Computed values

VPd3Pt4 [I4/mmm]
functional: DFT-r2SCAN
formation energy per atom: -0.28 eV atom⁻¹

tetragonal NdTbCu2O2Te2 [P4mm]
functional: r2SCAN shifted to the HSE06 gap
refractive index in the long-wavelength limit: 2.80
high-frequency relative permittivity: 7.81
refractive index n (λ = 589 nm): 3.07
double refraction at long wavelengths: 0.049
optical birefringence at 589 nm: 0.084
direct absorption onset at α = 1 μm⁻¹: 2.76 eV

tetragonal LiCuIn2S4 [I-4]
functional: r2SCAN shifted to the HSE06 gap
ordinary refractive index at 589 nm: 2.74
nc(589 nm): 2.67

La5Ir19P12 [P-62m]
functional: DFT-r2SCAN
density of states at the Fermi level with spin-orbit coupling: 0.41 per eV per atom
cohesive energy including spin-orbit coupling: 5.86 eV atom⁻¹